formula; space group; system; theory; remark; result
As1 Ga1 S1 Zn1; R3m, #160; As monovacancy, under the most favorable growth conditions for the defect; r2SCAN with HSE06 band edges; further charges may be stable; E_f(q = -3, EF = E_VBM) 6.85 eV
Ag4HgGe2S7; Cc; Co on Ge's site, site 4a at 0.35 0.33 0.78, in the growth that favours it most; r2SCAN with HSE06 band edges; -; "E_f(q = +1, EF = E_VBM) 0.98 eV; E_f(q = -1, EF = E_VBM) 1.85 eV; E_f(q = -2, EF = E_VBM) 2.96 eV"